- orthorhombic WB2 (tungsten diboride) (space group Pmmn): rev-vdW-DF2 formation energy per atom -0.36 eV per atom
- monoclinic As2TlO4F (space group C2/m): RPA@r2SCAN (remark: doubtful: it includes the strain energy of another functional's geometry) formation energy per atom -1.06 eV per atom
- rhombohedral K5H4F (space group R-3m): HSE06 (remark: doubtful: it includes the strain energy of another functional's geometry) formation energy per atom -0.73 eV per atom
- orthorhombic Lu4P3Sb (space group Cmmm): HSE06 formation energy per atom -1.58 eV per atom
- tetragonal LuAg2GaS4 (space group I-4): PET-OMat-S (machine-learned potential) formation energy per atom -0.84 eV per atom
- TiMo2AlN4 (space group P3m1): r2SCAN formation energy per atom -0.89 eV per atom
- In2Au3Sb5 (space group R3m): rev-vdW-DF2 (remark: doubtful: it includes the strain energy of another functional's geometry) formation energy per atom 0.17 eV per atom
- LaIr (space group P63/mmc): optB88-vdW formation energy per atom -0.66 eV per atom